[B1WC] Li2AgAuSnS4 (I222): theoretical minimum direct energy gap = 1.972 eV
[mBEEF] GeSb2Te4 (R3m), +3% uniaxial strain along [11-20]: theoretical minimum direct energy gap = 0.277 eV